{"compound": "amorphous In-Ga-Zn oxide (In:Ga:Zn = 3:1:1)", "system": "O atom (bonded to 3 In and 1 Zn; 3.17 Å from the defect) at an O vacancy holding one H (charge -1; as H on metal; the missing O was bonded to 3 In and 1 Ga; nearest metals Ga at 1.7 Å, In at 2.4 Å, In at 2.6 Å, In at 2.9 Å and In at 3.4 Å)", "method": "r2SCAN", "remark": "such values missed their lab check; a learned potential made the glass; it may ionize in a larger cell; metals trap two of the electrons, and in HSE06 such forms are almost never as stable as charge +1; includes a lasting rearrangement of the glass", "¹⁷O quadrupolar coupling constant C_Q [MHz]": 1.43, "EFG asymmetry parameter η": 0.39}
{"compound": "the first intermediate in the aqueous cleavage of the Si-C bond of Si(CH2SiH3)2(OH)-CH2SiH3 (a cluster model of SiC or SiCO) by HF", "system": "3 further explicit waters, etchant at 1 mol/L, dissociative path; at this point: with the bond whole", "method": "B3LYP-D4/C-PCM", "Si–C(leaving group) distance [angstrom]": 2.484}
{"compound": "gas-phase silylation Al(CH3CH(CH3)O)(CH3)2 + SiH4 → Al(CH3CH(CH3)O)(SiH3)(CH3) + CH4", "method": "r²SCAN-D4//ωB97X-D3(BJ)", "remark": "not checked against measurements", "ΔH‡ (298 K, singlet path, vs. separated reactants) [kJ mol⁻¹]": 120.4}
{"compound": "PtSi", "space_group": "Pnma", "system": "randomly placed Si vacancies, 6.0 per 100 lattice sites, or 12% of the Si sites", "method": "LDA on PBEsol geometries", "remark": "the perfect host distorts too; a cell changed shape, which a film might not allow", "electronic density of states at the Fermi energy, N(EF) [states/(eV atom)]": 0.25}
{"compound": "gas-phase dissociation BMeI2 → BMeI + I", "method": "r²SCAN-D4//ωB97X-D3(BJ)", "remark": "not checked against measurements", "bond dissociation energy D_0 [eV]": 3.38}
{"compound": "CHNH(ads) → CNH(ads) + H(ads) on Al-terminated Al₃Ta(110)", "method": "harmonic transition-state theory on r²SCAN+rVV10//rev-vdW-DF2", "remark": "the same calculation in rev-vdW-DF2 missed its lab check on barriers", "lg(k_fwd/s⁻¹) at 200 °C": -2.2, "lg(k_fwd/s⁻¹) at 300 °C": 0.4, "lg(k_fwd/s⁻¹) at 400 °C": 2.4, "base-10 logarithm of the per-site reverse rate constant in s⁻¹ at 300 °C and unit coverages": 8.3}
{"compound": "neutral Mg atom interacting with a neutral Ta atom in vacuum", "system": "lowest state found, impact parameter b = 0, vs. Ecm", "method": "scalar-relativistic Hartree-Fock", "remark": "not checked against measurements", "minimum approach distance at an energy of 300 eV [angstrom]": 0.761, "minimum approach distance at an energy of 1000 eV [angstrom]": 0.538, "minimum approach distance at an energy of 3000 eV [angstrom]": 0.3712}
{"compound": "amorphous Al₂O₃ with 7.2 OH per 100 Å² of surface", "system": "reaction C4H4N* + H2 → pyrrole + H* at a full inhibitor layer of pyrrole (bound by pyrrole + OH* → C4H4N* + H2O; 2.7 per nm²), supercell area 1.11 nm², p_gas = 10 Pa", "method": "transition-state theory on optB88-vdW//r²SCAN+rVV10", "remark": "r2SCAN+rVV10 missed its lab check on layers' densities and losses; a higher saddle may lie on the way; one patch of a glass that a learned potential made; the slab has a lower form", "Arrhenius activation energy Ea with the adsorbed state as initial state, T = 250 °C [eV]": 1.84, "decadic logarithm of the rate coefficient in s⁻¹ for reaction out of the adsorbed state at 250 °C": -6.8, "base-10 logarithm of the reverse rate coefficient in s⁻¹ at 250 °C": 5.3, "log10 of the reaction probability at 250 °C": -20.0}